Computed values

According to DFT (PBEsol), the band of the symmetric C-H stretch of CH2 bonded to C and Si (one mode per cell) at the reacting site before the step O-H* + O-Si(nPr)Cl2* → (O)2Si(nPr)Cl* + HCl (earlier: Si(nPr)Cl3 binds at O-H and loses Cl as HCl) on SiO₂ (amorphous, surface OH: 4.1 nm⁻²) (cell area 1.5 nm²) (remark: not checked against measurements; one small patch, and a learned potential made the glass; rough, from few k-points) has an infrared intensity (per cell, summed over both in-plane directions) of 4.8 km/mol.